Computed values

La$_{4}$Fe$_{4}$AlGa in C2
functional: PET-OMat-S (machine-learned potential)
remark: without LO-TO splitting
top zone-centre optical mode: 250 1/cm

Nb$_{5}$CN$_{4}$ in R$\bar{3}$m
functional: SevenNet-0 (machine-learned potential)
remark: without LO-TO splitting
top zone-centre optical mode: 536 1/cm